{"formula": "TiTa2WN4", "sg": "P3m1", "xc": "r²SCAN", "energy of formation [eV per atom]": -1.19}
{"formula": "rhombohedral Mg2Hg5Se2Te5", "sg": "R3m", "xc": "SevenNet-0 (machine-learned potential)", "energy of formation [eV per atom]": -0.42}
{"formula": "tetragonal NaAgMgSnS4", "sg": "I-4", "xc": "PBEsol", "energy of formation [eV per atom]": -0.75}
{"formula": "orthorhombic Mo2PtRh", "sg": "Cmmm", "xc": "SCAN", "energy of formation [eV per atom]": -0.34}
{"formula": "B2NP", "sg": "Pmc21", "xc": "LDA", "remark": "doubtful: it includes the strain energy of another functional's geometry", "energy of formation [eV per atom]": -0.70}
{"formula": "trigonal TaW3CN3", "sg": "P3m1", "xc": "optB86b-vdW", "remark": "doubtful: it includes the strain energy of another functional's geometry", "energy of formation [eV per atom]": -0.19}
{"formula": "trigonal BSF", "sg": "P3m1", "xc": "SOGGA", "remark": "doubtful: it includes the strain energy of another functional's geometry", "energy of formation [eV per atom]": -1.49}
{"formula": "tetragonal LaHgAsO", "sg": "P4/nmm", "xc": "r2SCAN+rVV10", "remark": "doubtful: it includes the strain energy of another functional's geometry", "energy of formation [eV per atom]": -1.89}